DFT results

[DFT (r2SCAN)] ScCu4Al in F-43m: bulk elastic modulus = 135 GPa
[r2SCAN+rVV10] Sr4MgSiTe2Se in P4/nmm, #129: ρ = 4.26 g/cm3, signed distance to the hull of all other phases (positive above) = 31 meV per atom, cohesive energy of the solid = 4.03 eV/atom, density of states at the Fermi level = 0.01 per eV per atom
[DFT (PBEsol)] ScAl in Pm-3m, #221, neutral vacant scandium site (Va_Sc), Sc-rich: defect formation enthalpy ΔHf = 0.7 eV
[DFT (r2SCAN)] TbNi2Si3 in I4/mmm, #139 (remark: 4f moments left out; the magnetic order is undecided): maximum atomic magnetic moment μ_max = 0.40 Bohr magnetons, μ0M = 0.05 T, magnitude of the spin polarization at the Fermi level = 10 %, E(lowest non-FM order) − E(FM) = 0.0 meV per magnetic atom